Compound & Space group & Functional & Bulk modulus [GPa] \\
\hline
monoclinic Ga$_3$BP$_4$ & Cm, No. 8 & r²SCAN & 99 \\
Al₃GaInP₅ & #44 & GFN1-xTB (tight binding) & 71 \\